Crystal & Space group & System & Method & Remark & E$_{surf}$ [J/m²] \\
\hline
Li3BiO4 & P2/c & (10-1) surface & r2SCAN meta-GGA & - & 0.75 \\
hexagonal LaIrSn(21$\bar{3}$1) & P$\bar{6}$2m & - & r2SCAN meta-GGA & - & 1.13 \\
rhombohedral Li$_{6}$AgCd$_{2}$(21$\bar{3}$1) & R$\bar{3}$m & - & r2SCAN meta-GGA & - & 0.65 \\
orthorhombic Cd$_{2}$ZnO$_{3}$(010) & Imm2 & - & r2SCAN meta-GGA & - & 1.00 \\
pyrazine (C$_{4}$H$_{4}$N$_{2}$) & - & (111) slab & r2SCAN+rVV10 & - & 0.15 \\
tetragonal Sr$_{2}$Nb$_{5}$O$_{9}$(201) & P4/mmm & - & r2SCAN meta-GGA & - & 1.45 \\
orthorhombic AlSiP$_{3}$(011) & Pnma & - & r2SCAN meta-GGA & - & 0.90 \\
monoclinic Sr$_{3}$Ga$_{2}$O$_{6}$(011) & P2$_{1}$/c & - & r2SCAN meta-GGA & perhaps lowered by a distortion & 0.84 \\
orthorhombic Hf(CN$_{2}$)$_{2}$(010) & Pbcn & - & r2SCAN+rVV10 & - & 0.66 \\
orthorhombic Na$_{2}$S(100) & Pnma & - & r2SCAN+rVV10 & - & 0.48 \\
trigonal Fe$_{4}$CoAl(01$\bar{1}$1) & P3m1 & - & r2SCAN meta-GGA & - & 2.53 \\
orthorhombic P$_{4}$Se$_{5}$(102) & Pna2$_{1}$ & - & r2SCAN+D4 & perhaps lowered by a distortion & 0.12 \\